First-principles data

According to r2SCAN+rVV10, orthorhombic Gd<sub>7</sub>Ir<sub>2</sub>Te<sub>2</sub> (Imm2, No. 44) (remark: the magnetic order is undecided) has a maximum local moment m<sub>max</sub> of 7.50 μB, a magnetisation μ<sub>0M</sub> of 0.00 T, a magnitude of the spin polarisation of the Fermi-level density of states of 0.00 % and an energy by which FM order is favored over the best competing order of -2 meV per magnetic atom.
According to r²SCAN, cubic CuGa<sub>5</sub>O<sub>8</sub> (F-43m, No. 216) has a crystallographic density D<sub>x</sub> of 6.22 g/cm³, an energy relative to competing phases of 82 meV atom⁻¹, a cohesive energy of the solid of 4.76 eV/atom and a density of states at the Fermi energy of 0.21 per eV per atom.
At the r²SCAN level, the rhombohedral ZrTaC<sub>2</sub>(10-14) surface (R-3m, No. 166) shows a surface energy γ of 1.66 J/m².
According to r2SCAN+rVV10, the orthorhombic HfTi<sub>2</sub>O(021) surface (Cmmm, No. 65) has a workfunction of 3.88 eV.
According to a calculation of effective masses (r2SCAN on HSE06's structure, without spin-orbit coupling), chalcopyrite CuBSe<sub>2</sub> has a ⟨m<sub>h</sub>*⟩ of 0.62 m₀, a lowest hole effective mass in any crystal direction of 0.47 m₀, an effective hole mass m<sub>h</sub>* along the direction of largest mass of 0.73 m₀, a m*<sub>DOS</sub>,h of 0.60 m₀, a separation ΔE between the top valence band and the next lower band at the hole band edge of 0.31 eV and a smallest separation ΔE<sub>min</sub> to the next band for near-edge hole states of 0.26 eV.
According to an optimally tuned hybrid (PBE-based), monoclinic Ag<sub>2</sub>HgGeS<sub>4</sub> (Pc, No. 7) has a tuned short-range Fock exchange fraction α of 25.2 % and a spatial spread of the Wannier orbital on which the hybrid functional is tuned of 2.09 Å².
According to r²SCAN, orthorhombic Na<sub>2</sub>Au<sub>3</sub>Ga<sub>5</sub> (Cmc2<sub>1</sub>, No. 36) has a V/N of 18.9 Å³ per atom.
According to r²SCAN, cubic RuGe<sub>53</sub> (F-43m, No. 216) has a bulk modulus K of 72 GPa.
At the r²SCAN level, ScIr2Ga7 (I4/mmm) shows a crystallographic density D<sub>x</sub> of 8.94 g/cm³, an energy relative to competing phases of 49 meV atom⁻¹, a cohesive energy of the solid of 4.32 eV/atom and a density of states at the Fermi energy of 0.44 per eV per atom.
At the r²SCAN level, tetragonal GdCo<sub>2</sub>B<sub>2</sub>C (I4/mmm, No. 139) shows a bulk modulus K of 185 GPa.
According to RPA, on RPBE's structures, the (10-11) surface of AlB2-type TaB2 (P6/mmm) (sites: 1) has a RPA adsorption energy of O of -1.52 eV.
At the r2SCAN+DMFT at 600 K with a fixed double counting level, tetragonal MnCo<sub>5</sub>Al<sub>2</sub> (I4/mmm, No. 139) (double counting: fixed, kelvin: 600) shows a magnetic-ion contribution to the states at the poorer edge of the DMFT gap (0 if there is no gap or a wide band sets it) of 0.00 %.
According to r2SCAN+rVV10, the monoclinic Ga<sub>3</sub>BN<sub>4</sub>(010) surface (Cm, No. 8) (remark: the crystal distorts in a learned potential) has an electron affinity χ from a semilocal functional of 2.76 eV and a semilocal IP of 5.52 eV.
At the r²SCAN level, tetragonal Cr<sub>2</sub>VO<sub>6</sub> (P4<sub>2</sub>/mnm, No. 136) shows a V/N of 9.6 Å³ per atom.
At the GGA-PBEsol level, Zr2Fe3Ge (P63/mmc) shows a crystallographic density D<sub>x</sub> of 8.22 g/cm³, an energy relative to competing phases of -14 meV atom⁻¹ and a density of states at the Fermi energy of 0.54 per eV per atom.
At the r²SCAN level, the cubic OsGe<sub>32</sub>Si<sub>31</sub>(111) surface (P-43m, No. 215) (remark: may be polar) shows a surface energy γ of 1.39 J/m².